According to r²SCAN+rVV10, BF3 on Ru(0001) with one hcp-hollow O per four surface Ru atoms in a (2×2) arrangement (molecular adsorption, coverage 0.99 nm⁻²) has a shortest F_ads–Ru_surf bond distance of 2.27 angstrom, a shortest B_ads–O_surf bond distance of 1.54 angstrom and a largest change in B–F bond distance upon adsorption of 0.170 angstrom.